Simulation summary

Formula & Case & Functional & Remark & Log10 of the rate constant of crossing the barrier in s⁻¹ (100 °C) & Log10 of the rate constant of crossing the barrier in s⁻¹ (200 °C) & Log10 of the rate constant of crossing the barrier in s⁻¹ (300 °C) & Log10 of the rate constant of crossing the barrier in s⁻¹ (400 °C) \\
\hline
a-SiO$_2$ at a surface coverage of 4.1 OH/nm² & reaction O-H* + O-Zr(OH)3* → (O)2Zr(OH)2* + H2O (condensation; following O-H* + ZrCl4 → O-ZrCl3* + HCl and then O-ZrCl3* + H2O → O-ZrCl2(OH)* + HCl and then O-ZrCl2(OH)* + H2O → O-ZrCl(OH)2* + HCl and then O-ZrCl(OH)2* + H2O → O-Zr(OH)3* + HCl; the grafted Zr is bonded to one O and one OH of the surface), 1.45 nm² supercell & transition-state theory on HSE06-D3(BJ)//r2SCAN+rVV10 & not checked against measurements; may be largely strain; one patch of a glass that a learned potential made & 7.3 & 8.4 & 9.1 & 9.6 \\